Computed values

compound & symmetry & system & method & remark & result \\
\hline
tetragonal Ga4LuZr(001) & I-4m2, tetragonal & - & DFT (r2SCAN) & on the Lu side of (001), next to Lu & DFT-r2SCAN reaction barrier for N2 dissociation starting from the free molecule and clean surface 0.01 eV \\
tetragonal GaTaZn2(110) & I4/mmm, tetragonal & - & DFT (r2SCAN) & - & γ_surf 1.39 J/m^2 \\
Sr2InAlO5 & Ima2 & - & DFT (r2SCAN) & - & density 5.17 g/cm^3; decomposition energy (negative if stable) 12 meV per atom; crystal binding energy relative to isolated atoms 5.47 eV per atom \\
GaAl3O6 & R-3 & (0001) surface & DFT (r2SCAN) & - & ΔE_ads(NH3) at a metal/metalloid cation site -1.68 eV \\